Computed values

formula	space group	system	functional	result
Mn$_{3}$FeS$_{6}$	No. 6	-	HSE06	largest local moment 4.39 μB; magnetic polarization J 0.00 T; energy of the lowest non-ferromagnetic order relative to the ferromagnetic state -55 meV per magnetic atom
CuV5O12	C2	-	r²SCAN+U with independent particles and r²SCAN+U's gap, where absorption reaches 1 per μm	photon energy at which the absorption coefficient reaches 1 μm⁻¹ 0.82 eV
Hf$_{2}$TiO$_{6}$	No. 136	(110) slab	r²SCAN+rVV10	surface energy per unit area 1.16 J/m²
Li$_{2}$Al$_{2}$CrSbO$_{8}$	No. 8	-	derived from Berry phases under strain for piezoelectricity (r²SCAN+U, with HSE06's ε∞)	piezoelectric sensing figure of merit of a clamped film 4.1 GV/m
KLiS	P63/mmc	(0001) surface	r2SCAN	surface energy per unit area 0.46 J/m²
TaFeP	Pnma	-	r2SCAN	magnetic moment 0.00 μB/atom
MnZn2	I41/amd	-	r2SCAN	magnetic moment 0.00 μB/atom
YFe$_{6}$Ga$_{6}$	No. 71	-	r2SCAN	density 7.57 g/cm^3; formation energy with respect to competing phases -4 meV/atom; atomisation energy per atom 4.06 eV/atom; Fermi-level density of states 0.42 per eV per atom